We ran r²SCAN on Cd$_{3}$Hg$_{3}$Zn$_{2}$Se$_{8}$ (space group Cmm2) and found that its arithmetic mean of the Voigt and Reuss shear moduli is 17.31 GPa, its Young's modulus (Voigt–Reuss–Hill average) is 46.92 GPa, its Poisson's ratio (Voigt–Reuss–Hill average) is 0.355, its aggregate compressional wave velocity V$_{P}$ is 3.462 km/s and its polycrystalline transverse sound velocity is 1.639 km/s.
When SnSi$_{3}$C$_{4}$ (space group P3m1) (+3% equibiaxial strain in (0001)) is calculated with GGA-PBEsol, the mean atomic volume is 12 Å3/atom.
When ilmenite LiNbO$_{3}$ is calculated with GGA-PBEsol, the lowest Γ-point phonon frequency excluding acoustic modes (imaginary reported as negative) is 169.4 1/cm.
When Y$_{2}$NiTiO$_{6}$ (space group P4/mmm) is calculated with GGA-PBE (remark: not the ground state), the mean atomic volume is 11 Å3/atom.